First-principles data

Formula & System & Method & Remark & Result \\
\hline
the reactant complex of the gas-phase reaction HfCl4 + SiH(OSiH3)3 → Hf(Si(OSiH3)3)Cl3 + HCl & singlet; second reactant: a molecular model of a hydride; surface modeled: silica & ωB97X-D3(BJ) & - & H-Cl distance (bond that the reaction forms) 3.63 Å; H-Cl Mayer bond order (bond that the reaction forms) 0.00 \\
AlCl3 adsorbed on GaN(0001), with OH on three in four of the top Ga atoms and H2O on the rest & coverage 0.95 per nm², intact & RPBE-D3//r2SCAN+rVV10 & not checked against measurements; the slab has an unscreened polarization field; counts from the monomer, though the vapour can be largely dimers; the surface is metastable, as it has a lower form; a bond of the surface opens & adsorption energy (negative if bound) -2.22 eV \\
the gas-phase ion-pair formation e⁻ + InEt(hmds) → InEt⁺ + hmds⁻ + e⁻ & hmds: bis(trimethylsilyl)amido & r2SCAN-D4//ωB97X-D3(BJ) & not checked against measurements & thermochemical threshold energy at 0 K 6.46 eV \\
pristine molybdenum (110) substrate & C atom (bonded to 3 H and Hf, and to 2 Mo of the surface) of intact adsorbed HfCp2Me2, adsorbate coverage of 0.89 per nm² & r2SCAN on r2SCAN+rVV10 geometries & partly dissociated, with a bond stretched by over 18%; at best metastable, as a reacted form is lower & Bader charge of C (ground state) -0.49 e; Bader charge of C (with the core hole, counting its charge) -1.21 e; adsorbate's gain of Bader electrons with the core hole (which overstates the charge transfer) 0.75 \\
reaction TiF* → Ti* + F* on Si-terminated C54-TiSi2(111) precovered with 8.8 Si per nm² & simulation cell of 1.36 nm² in the surface plane & r2SCAN+rVV10//rev-vdW-DF2 & the same calculation in rev-vdW-DF2 missed its lab check on clean surfaces' barriers; the surface itself rearranges; no saddle was found on the path & energy of the proposed path's top above the adsorbed reactant 0.85 eV; energy of the proposed path's top above the separately adsorbed products 0.22 eV; energy of the proposed path's top less that on the clean surface, both relative to the gas -0.37 eV \\
Si in place of one Cu atom 2.5 Å below the Cu(110) surface & - & RPBE on rescaled rev-vdW-DF2 geometries & the same calculation in rev-vdW-DF2 missed its lab check on pure metals & substitution energy (Si taken from solid Si, Cu returned to solid Cu) -0.17 eV; segregation energy (from the like site 3.7 Å deep, negative if this site is favored) 0.02 eV \\
gas-phase reaction PH2(nPr) → PH3 + propene & - & PBE0-D3(BJ) & not checked against measurements & reaction enthalpy at 298 K 102.0 kJ/mol; reaction entropy at 298 K and 1 bar 155 J/(mol K) \\
In-Ga-Zn oxide (amorphous, 4:1:1 metal atomic ratio) & O atom (bonded to 2 In, 1 Ga and 1 Zn at 2.05 to 2.17 Å), defect-free, melt-quenched sample 1 & r²SCAN & such values missed their lab check; a learned potential made the glass & quadrupole coupling C_Q of ¹⁷O -2.14 MHz; field-gradient asymmetry η 0.68 \\
tetragonal W5Si3 & - & r²SCAN & not checked against measurements & share of the projected density of states at the Fermi level (Si s orbitals) 1 %; share of the projected density of states at the Fermi level (Si p orbitals) 5 %; share of the projected density of states at the Fermi level (Si d orbitals) 2 %; share of the projected density of states at the Fermi level (W s orbitals) 3 %; share of the projected density of states at the Fermi level (W p orbitals) 3 %; share of the projected density of states at the Fermi level (W d orbitals) 87 % \\
gas-phase dissociative ionization e⁻ + NiCpH → NiH⁺ + Cp + 2 e⁻ & - & B2GP-PLYP-D3(BJ)//ωB97X-D3(BJ) & not checked against measurements & thermochemical threshold energy at 0 K 11.27 eV \\
In-Ga-Zn oxide (amorphous, 2:3:1 metal atomic ratio) & In atom (bonded to 6 O; 3.88 Å from the defect) at an O vacancy (charge +2; the missing O was bonded to 2 Ga and 1 Zn; nearest metals Zn at 1.6 Å, Ga at 2.4 Å, Ga at 2.7 Å, Zn at 3.5 Å and Ga at 3.5 Å) & r²SCAN & such values missed their lab check, which had only other elements; a learned potential made the glass & quadrupole coupling C_Q of ¹¹⁵In -228 MHz; field-gradient asymmetry η 0.24 \\
Hf0.5Zr0.5O2:Lu (Pca2₁, 6.25% cation-site substitution, 1.56% of O sites vacant for charge balance) & (001) film with ε_xx = ε_yy = +2% in the film plane, one quasirandom Hf15Zr15Lu2O63 supercell, monodomain, index 1 for the long axis, index 3 for the polarization direction relative to fluorite & r2SCAN+rVV10 & not checked against measurements & piezoelectric constant d33,f of a clamped film (along its normal) -5.49 pm/V \\